Simulation summary

Calculations on a recoiling Al atom in AlN [P63mc] (wurtzite structure, bonded to 4 N, 192-atom cell at 0 K, kicked along [-0.7 1 -0.3 0.12], 50° from pointing at a bonded neighbour, on a line that passes 0.8 Å from the Al atom 3.0 Å ahead, one trajectory after a recoil of 39.1 eV) with r²SCAN molecular dynamics yield a number of vacant Al sites left of 1, a number of vacant N sites left of 0.00, a number of atoms left out of place (interstitial, shifted or on another element's site) of 2, a number of atoms that took a like atom's site of 1 and a final distance of the struck atom from its site of 4.2 Å.

With r²SCAN molecular dynamics, we obtain for a recoiling O atom in Al2O3 (corundum structure, bonded to 4 Al, 190-atom cell at 0 K, kicked along [-0.77 -0.23 1 0.05], 53° from pointing at a bonded neighbour, on a line that passes 0.6 Å from the O atom 2.5 Å ahead, one trajectory after a recoil of 24.8 eV) a number of vacant Al sites left of 0.00, a number of vacant O sites left of 1, a number of atoms left out of place (interstitial, shifted or on another element's site) of 2, a number of atoms that took a like atom's site of 1 and a final distance of the struck atom from its site of 2.4 Å.